Simulation summary

With r2SCAN, we obtain for InGa2AsSb2 in P3m1 ((10-10)-plane biaxial strain: -1.5%) a lowest optical-branch frequency at the BZ center (negative for an imaginary mode) of 34.56 cm⁻¹.

With rVV10, we obtain for Cr4Se5S3 in Cm a mean atomic volume of 18.7 A^3/atom.

With PBEsol+DMFT, we obtain for ScPd5P in P4/mmm a maximum long-time d-shell magnetic moment in the paramagnetic phase of 0.013 μ_B, a largest unscreened (instantaneous) d-shell local moment of 0.722 μ_B and a mass enhancement factor of 1.022.

Calculations on VF5 in Cc (at 2 gigapascals) with MACE-MPA-0+D3(BJ) (machine-learned potential) yield a lowest optical-branch frequency at the BZ center (negative for an imaginary mode) of -33.99 cm⁻¹.

With HLE16, we obtain for KC2O2 in C2/m (remark: doubtful) an effective mass of electrons of 6.25 m0.

With r2SCAN, we obtain for Ta10CoRh in I4/mmm a density of states N(E) averaged over approximately E_F ± 0.4 eV of 0.870 states/eV per atom, a maximum zone-centre vibrational frequency of the computational cell of 189.4 cm⁻¹ and an alloy formation enthalpy from the P4/mmm parent compounds Ta5Rh and Ta5Co of 6.349 meV per atom.

With PBEsol, we obtain for Cr4Ru in I4/m ((001)-plane biaxial strain: +2%) (remark: without LO-TO splitting) a top zone-centre optical mode of 284 cm⁻¹.

Calculations on Ba2TiTaO6 in Fm-3m with r2SCAN yield a density of states N(E) averaged over approximately E_F ± 0.2 eV of 0.233 states/eV per atom, a shear modulus (VRH average) of 107.2 GPa, a Young's modulus (Voigt–Reuss–Hill average) of 268.2 GPa, a C11 of 322.6 GPa, a C12 of 107.9 GPa and a C44 of 107.1 GPa.